DFT results

HSE06 with r2SCAN's spin-orbit shift gives a vertical GaSe/MoSi₂N₄ heterostructure of monolayers a calculated band gap of MoSi₂N₄ of 2.40 eV and a calculated band gap of GaSe of 2.98 eV.
r2SCAN+rVV10 with HSE06 band edges gives single-layer WSe₂/Ru(10-11) (remark: this method failed a lab check: a barrier's change between two contacts, against spectra) a Schottky barrier to the conduction band of 0.887 eV and a Schottky barrier to the valence band of 0.863 eV.